Simulation summary

compound & space group & method & density of states within about 0.4 eV of the Fermi energy [states/eV per atom] \\
\hline
HfW2N3 & P21/m & HSE06 & 0.203 \\
HfMo₃Se₂Te₆ & P3m1, trigonal & LAK & 0.205 \\